Simulation summary

Compound; Space group; System; Functional; Remark; Result
Ti2In2N(11-20) surface; R-3m; 6.2 Å thick layer; HSE06; doubtful: it includes the strain energy of another functional's geometry; E_surf 1.3 J m⁻²
Ru4FeIr4(101) surface; I4/mmm; 10.2 Å thick layer; HSE06; -; net spin moment 0.6 Bohr magnetons per atom
ZrPd2Si2; I4/mmm; neutral Si vacancy (V(Si)), relative to the pure elements, supercell of 25 atoms; PET-MAD-S 1.6 (machine-learned potential); -; defect formation energy 1.8 eV
δ-Pd2Al3; P-3m1; As substituting for Al (11-fold site), 1 in 27; PBEsol; -; substitutional energy 1.1 eV
Mg4PtSi2; R-3m; (11-20) surface, 4.4 Å film; r²SCAN; -; E_surf 0.9 J m⁻²
SrCo2Ga3; Cmcm; neutral Sr vacancy (V(Sr)), 24 atoms/cell; r2SCAN+rVV10; -; electronic density of states near the Fermi level (within about 0.4 eV) 0.667 states/eV per atom
ordered In0.5Al0.5As0.5Sb0.5(100) surface; Pmn21; 6.5 Å thick layer; r²SCAN; -; E_surf 0.6 J m⁻²
Nb2WMo2S10; Cm; free-standing 2D crystal, 2-layer stack; rVV10; -; electronic density of states near the Fermi level (within about 0.2 eV) 0.386 states/eV per atom
ZrNi2Si2; I4/mmm; Au substituting for Ni, 1 in 10; SevenNet-l3i5 (machine-learned potential); -; substitutional energy 1.6 eV
Pt2PdAl; Fmmm; neutral Pt vacancy (V(Pt)) (12-fold site), 32 atoms/cell; r²SCAN; -; electronic density of states near the Fermi level (within about 0.4 eV) 0.550 states/eV per atom
NiSe5SF2; P1; -; BEEF-vdW; -; m_e* 1.07 mₑ
Sr2PtI; P21/m; (100) surface, 12.3 Å film; TM; -; electron work function 2.3 eV
Y2GaSn2; C2/m; -; HSEsol; -; calculated bandgap 0.0 eV
Zr2PdNi3Al2; P3m1; -; r²SCAN; -; "cell length a 4.121 Å; c lattice constant 8.240 Å"
MoIr3; P63/mmc; Cr substituting for Ir, 1 in 18; PBEsol; -; substitutional energy 0.1 eV
Pt5Ni3Si8; Pm; neutral Si vacancy (V(Si)) (site 6 of 8), 32 atoms/cell; r²SCAN; -; electronic density of states near the Fermi level (within about 0.4 eV) 0.248 states/eV per atom
wolframite-type magnesium molybdate; -; Mo-site Na (Na(Mo)), 1 out of 4; SCAN+rVV10; -; "total magnetic moment per cell 5 μB; maximum local spin moment 0.761 μB"
ScZn2Ga; P4/mmm; neutral Sc-on-Zn antisite (Sc(Zn)), 32 atoms/cell; HSE06; -; electronic density of states near the Fermi level (within about 0.4 eV) 0.428 states/eV per atom
Ca3Cu2O5; Immm; -; r²SCAN; -; "cell length a 3.215 Å; length of lattice vector b 3.800 Å; c lattice constant 19.79 Å"
Al7P3As4; R3m; neutral As vacancy (V(As)) (site 4 of 4), 42 atoms/cell; r²SCAN; doubtful; "total magnetic moment per cell 0.111 μB; maximum local spin moment 0.011 μB"
ScHfIr2(100) surface; I4/mmm; 8.8 Å thick layer; r2SCAN+D3(BJ); doubtful: it includes the strain energy of another functional's geometry; E_surf 2.3 J m⁻²
Cs2ZnSnTe3Se; Cm; -; HSE06; -; Debye characteristic temperature from elastic data 128.8 K
Pd3Cu3Ga2; Pmmm; neutral Cu vacancy (V(Cu)) (next to 4 Cu, 4 Ga and 4 Pd), 32 atoms/cell; optB88-vdW; -; electronic density of states near the Fermi level (within about 0.4 eV) 0.289 states/eV per atom
Hg6Te5Se; Pm; -; PBEsol; -; formation energy from the elements -0.1 eV/atom